Calculated properties

Within a mean-field microkinetic model on RPBE//rev-vdW-DF2 (worse than guessing on published processes), Cu(P(CH3)3)(acac)/HCOOH thermal ALD of Cu on Cu(111) (doses: 10 Pa for 2 s then 100 Pa for 10 s, with 5 s purges, acac: acetylacetonate) (remark: this model missed its lab check; the model has no sink for the precursor's carbon, so any that stays limits growth; no growth of Cu; that may be false, as this functional puts deposition too far uphill) is found to have a net Cu deposition per ALD cycle at 100 °C of 0.00 atoms/nm², a net Cu deposition per ALD cycle at 200 °C of 0.00 atoms/nm², a net Cu deposition per ALD cycle at 300 °C of 0.00 atoms/nm² and a net Cu deposition per ALD cycle at 400 °C of 0.00 atoms/nm².